At the HSEsol level, Ge on Hf's site in HfSiO4 (I41/amd) (in its lowest form at each charge) (remark: not checked against measurements) shows a lowest principal value of the elastic dipole tensor for q = -2, EF = E_VBM (positive = expansive) of 16.0 eV, an intermediate principal component of the defect elastic dipole in charge state -2, Fermi energy at the valence-band maximum, positive for a defect that expands the host of 16.0 eV and a maximum eigenvalue of the elastic dipole tensor Pij for q = -2 and EF = E_VBM (positive = expansive) of 19.0 eV. According to r2SCAN, substitutional Pt (Pt_Si) in diamond cubic silicon (lowest-energy structure taken separately for each charge) (remark: the spin is unsure) has a lowest eigenvalue of the elastic dipole tensor in charge state 0 (positive for lattice expansion) of -5.4 eV, a P2 (q = 0), elastic dipole tensor eigenvalue with P1 ≤ P2 ≤ P3 (positive for expansion) of -5.4 eV and a P1 in the 0 charge state (elastic dipole principal values ordered P1 ≥ P2 ≥ P3, positive for dilatation of the crystal) of 7.7 eV. At the r2SCAN level, a Mg substitutional on Cu (Mg_Cu) in cuprous oxide (Pn-3m) (lowest-energy structure taken separately for each charge) (remark: the supercell may bias an open shell's anisotropy; not checked against measurements) shows a lowest eigenvalue of the elastic dipole tensor in charge state 0 (positive for lattice expansion) of -9.8 eV, a P2 (q = 0), elastic dipole tensor eigenvalue with P1 ≤ P2 ≤ P3 (positive for expansion) of -9.5 eV and a P1 in the 0 charge state (elastic dipole principal values ordered P1 ≥ P2 ≥ P3, positive for dilatation of the crystal) of -7.5 eV. At the DD-r²SCAN level, a H interstitial defect (H_i) in anatase titanium dioxide (I41/amd) (lowest-energy structure taken separately for each charge) (remark: not checked against measurements) shows a lowest principal value of the elastic dipole tensor for q = +1, EF = E_VBM (positive = expansive) of 2.3 eV, an intermediate principal component of the defect elastic dipole in charge state +1, Fermi energy at the valence-band maximum, positive for a defect that expands the host of 3.6 eV and a maximum eigenvalue of the elastic dipole tensor Pij for q = +1 and EF = E_VBM (positive = expansive) of 4.9 eV. According to PBEsol, an O interstitial defect (O_i) in wurtzite aluminum nitride (ground-state configuration along the migration path) (remark: not checked against measurements) has a lowest principal value of the elastic dipole tensor for q = -2, EF = E_VBM (positive = expansive) of 1.4 eV, an intermediate principal component of the defect elastic dipole in charge state -2, Fermi energy at the valence-band maximum, positive for a defect that expands the host of 19.7 eV and a maximum eigenvalue of the elastic dipole tensor Pij for q = -2 and EF = E_VBM (positive = expansive) of 19.7 eV. According to HSE06, an Os substitutional on Si (Os_Si) in low quartz (silica) (lowest-energy structure taken separately for each charge) (remark: the supercell may bias an open shell's anisotropy; not checked against measurements) has a lowest principal value of the elastic dipole tensor for q = +1, EF = E_VBM (positive = expansive) of -2.5 eV, an intermediate principal component of the defect elastic dipole in charge state +1, Fermi energy at the valence-band maximum, positive for a defect that expands the host of 1.6 eV and a maximum eigenvalue of the elastic dipole tensor Pij for q = +1 and EF = E_VBM (positive = expansive) of 5.0 eV. At the r2SCAN level, Nb on Hf's site next to a vacancy of Hf in monoclinic HfO2 (P21/c) (in the lowest form on its migration path) (remark: a rival form or path lies close; not checked against measurements) shows a lowest principal value of the elastic dipole tensor for q = -3, EF = E_VBM (positive = expansive) of -0.1 eV, an intermediate principal component of the defect elastic dipole in charge state -3, Fermi energy at the valence-band maximum, positive for a defect that expands the host of 0.8 eV and a maximum eigenvalue of the elastic dipole tensor Pij for q = -3 and EF = E_VBM (positive = expansive) of 14.7 eV. At the HSE06 level, a Cu interstitial defect (Cu_i) in corundum (alumina) (lowest-energy structure taken separately for each charge) (remark: the supercell may bias an open shell's anisotropy; not checked against measurements) shows a lowest principal value of the elastic dipole tensor for q = +2, EF = E_VBM (positive = expansive) of 6.4 eV, an intermediate principal component of the defect elastic dipole in charge state +2, Fermi energy at the valence-band maximum, positive for a defect that expands the host of 10.2 eV and a maximum eigenvalue of the elastic dipole tensor Pij for q = +2 and EF = E_VBM (positive = expansive) of 38.9 eV. According to PBEsol, a H interstitial defect (H_i) in wurtzite gallium nitride (ground-state configuration along the migration path) (remark: a rival form or path lies close; not checked against measurements) has a lowest principal value of the elastic dipole tensor for q = +1, EF = E_VBM (positive = expansive) of 8.2 eV, an intermediate principal component of the defect elastic dipole in charge state +1, Fermi energy at the valence-band maximum, positive for a defect that expands the host of 8.2 eV and a maximum eigenvalue of the elastic dipole tensor Pij for q = +1 and EF = E_VBM (positive = expansive) of 9.2 eV. According to HSEsol, antisite Zn on the In sublattice (Zn_In) in IGZO (P2/m) (ordered-cation model, ground-state structure for each q) (remark: the supercell may bias an open shell's anisotropy; not checked against measurements) has a lowest principal value of the elastic dipole tensor for q = +1, EF = E_VBM (positive = expansive) of -8.1 eV, an intermediate principal component of the defect elastic dipole in charge state +1, Fermi energy at the valence-band maximum, positive for a defect that expands the host of -4.1 eV and a maximum eigenvalue of the elastic dipole tensor Pij for q = +1 and EF = E_VBM (positive = expansive) of 0.2 eV. At the PBEsol level, a Fe interstitial defect (Fe_i) in 4H-silicon carbide (ground-state configuration along the migration path) (remark: a rival form or path lies close; the supercell may bias an open shell's anisotropy; not checked against measurements) shows a lowest principal value of the elastic dipole tensor for q = +2, EF = E_VBM (positive = expansive) of -2.5 eV, an intermediate principal component of the defect elastic dipole in charge state +2, Fermi energy at the valence-band maximum, positive for a defect that expands the host of 11.6 eV and a maximum eigenvalue of the elastic dipole tensor Pij for q = +2 and EF = E_VBM (positive = expansive) of 11.6 eV. According to HSE06, a Mg substitutional on Sn (Mg_Sn) in rutile tin dioxide (lowest-energy structure taken separately for each charge) (remark: the supercell may bias an open shell's anisotropy; not checked against measurements) has a lowest principal value of the elastic dipole tensor for q = -1, EF = E_VBM (positive = expansive) of 0.3 eV, an intermediate principal component of the defect elastic dipole in charge state -1, Fermi energy at the valence-band maximum, positive for a defect that expands the host of 1.2 eV and a maximum eigenvalue of the elastic dipole tensor Pij for q = -1 and EF = E_VBM (positive = expansive) of 5.0 eV. According to DD-r²SCAN, Bi on In's site in bixbyite In2O3 (Ia-3) (in its lowest form at each charge) (remark: not checked against measurements) has a lowest principal value of the elastic dipole tensor for q = +2, EF = E_VBM (positive = expansive) of 3.4 eV, an intermediate principal component of the defect elastic dipole in charge state +2, Fermi energy at the valence-band maximum, positive for a defect that expands the host of 3.4 eV and a maximum eigenvalue of the elastic dipole tensor Pij for q = +2 and EF = E_VBM (positive = expansive) of 6.7 eV. According to PBEsol, a S substitutional on Si (S_Si) in ε-cobalt monosilicide (remark: not checked against measurements) has a lowest principal elastic dipole moment (positive sign: defect expands the lattice) of -1.5 eV, an intermediate principal elastic dipole component (sign convention: positive = expansive) of 1.5 eV and an elastic dipole tensor, max. principal value (> 0 for expansion) of 1.5 eV. At the r2SCAN level, Ni on Ga's site in β-Ga2O3 (C2/m) (in its lowest form at each charge) (remark: the supercell may bias an open shell's anisotropy; not checked against measurements) shows a lowest eigenvalue of the elastic dipole tensor in charge state 0 (positive for lattice expansion) of -4.5 eV, a P2 (q = 0), elastic dipole tensor eigenvalue with P1 ≤ P2 ≤ P3 (positive for expansion) of -2.7 eV and a P1 in the 0 charge state (elastic dipole principal values ordered P1 ≥ P2 ≥ P3, positive for dilatation of the crystal) of 0.5 eV. At the r2SCAN level, interstitial H in zinc-blende GaSb (F-43m) (in the lowest form on its migration path) (remark: a rival form or path lies close; not checked against measurements) shows a lowest principal value of the elastic dipole tensor for q = +1, EF = E_VBM (positive = expansive) of 4.5 eV, an intermediate principal component of the defect elastic dipole in charge state +1, Fermi energy at the valence-band maximum, positive for a defect that expands the host of 4.5 eV and a maximum eigenvalue of the elastic dipole tensor Pij for q = +1 and EF = E_VBM (positive = expansive) of 6.9 eV. According to r2SCAN, F on O's site next to Si on La's site in hexagonal La2O3 (P-3m1) (in its lowest form at each charge) (remark: not checked against measurements) has a lowest principal value of the elastic dipole tensor for q = +2, EF = E_VBM (positive = expansive) of -12.6 eV, an intermediate principal component of the defect elastic dipole in charge state +2, Fermi energy at the valence-band maximum, positive for a defect that expands the host of -9.8 eV and a maximum eigenvalue of the elastic dipole tensor Pij for q = +2 and EF = E_VBM (positive = expansive) of 5.8 eV. At the DD-r²SCAN level, Cu on Zn's site next to a vacancy of Zn in wurtzite ZnO (P63mc) (in its lowest form at each charge) (remark: not checked against measurements) shows a lowest principal value of the elastic dipole tensor for q = -1, EF = E_VBM (positive = expansive) of -1.0 eV, an intermediate principal component of the defect elastic dipole in charge state -1, Fermi energy at the valence-band maximum, positive for a defect that expands the host of -0.6 eV and a maximum eigenvalue of the elastic dipole tensor Pij for q = -1 and EF = E_VBM (positive = expansive) of 1.0 eV. According to HSE06, Hg on Si's site in beta-Si3N4 (P63/m) (in its lowest form at each charge) (remark: the supercell may bias an open shell's anisotropy; not checked against measurements) has a lowest eigenvalue of the elastic dipole tensor in charge state 0 (positive for lattice expansion) of 17.1 eV, a P2 (q = 0), elastic dipole tensor eigenvalue with P1 ≤ P2 ≤ P3 (positive for expansion) of 27.9 eV and a P1 in the 0 charge state (elastic dipole principal values ordered P1 ≥ P2 ≥ P3, positive for dilatation of the crystal) of 31.5 eV. At the PBEsol level, interstitial P in zinc-blende GaAs (F-43m) (in the lowest form on its migration path) (remark: a rival form or path lies close; the same calculation in r2SCAN missed its lab check) shows a lowest principal value of the elastic dipole tensor for q = +1, EF = E_VBM (positive = expansive) of 6.2 eV, an intermediate principal component of the defect elastic dipole in charge state +1, Fermi energy at the valence-band maximum, positive for a defect that expands the host of 8.6 eV and a maximum eigenvalue of the elastic dipole tensor Pij for q = +1 and EF = E_VBM (positive = expansive) of 17.6 eV. According to r2SCAN, Si on B's site next to a vacancy of B in BN (F-43m) (in the lowest form on its migration path) (remark: not checked against measurements) has a lowest principal value of the elastic dipole tensor for q = -2, EF = E_VBM (positive = expansive) of 16.8 eV, an intermediate principal component of the defect elastic dipole in charge state -2, Fermi energy at the valence-band maximum, positive for a defect that expands the host of 23.6 eV and a maximum eigenvalue of the elastic dipole tensor Pij for q = -2 and EF = E_VBM (positive = expansive) of 26.7 eV. According to HSE06, a complex of a H interstitial defect and substitutional Al (H_i–Al_C) in carbon (Fd-3m) (lowest-energy structure taken separately for each charge) (remark: the pair may not be bound) has a lowest principal value of the elastic dipole tensor for q = -2, EF = E_VBM (positive = expansive) of 30.8 eV, an intermediate principal component of the defect elastic dipole in charge state -2, Fermi energy at the valence-band maximum, positive for a defect that expands the host of 35.3 eV and a maximum eigenvalue of the elastic dipole tensor Pij for q = -2 and EF = E_VBM (positive = expansive) of 71.5 eV. At the DD-r²SCAN level, a Fe substitutional on Hf (Fe_Hf) in ordered Hf0.5Zr0.5O2 (Pc) (atomically ordered alloy, global-minimum geometry for each charge state q) (remark: the supercell may bias an open shell's anisotropy; not checked against measurements) shows a lowest principal value of the elastic dipole tensor for q = -1, EF = E_VBM (positive = expansive) of -3.0 eV, an intermediate principal component of the defect elastic dipole in charge state -1, Fermi energy at the valence-band maximum, positive for a defect that expands the host of -2.3 eV and a maximum eigenvalue of the elastic dipole tensor Pij for q = -1 and EF = E_VBM (positive = expansive) of 1.9 eV. At the r2SCAN level, a complex of a H interstitial defect and a N substitutional on O (H_i–N_O) in periclase (magnesium oxide) (lowest-energy structure taken separately for each charge) (remark: not checked against measurements) shows a lowest eigenvalue of the elastic dipole tensor in charge state 0 (positive for lattice expansion) of 2.1 eV, a P2 (q = 0), elastic dipole tensor eigenvalue with P1 ≤ P2 ≤ P3 (positive for expansion) of 7.2 eV and a P1 in the 0 charge state (elastic dipole principal values ordered P1 ≥ P2 ≥ P3, positive for dilatation of the crystal) of 7.2 eV.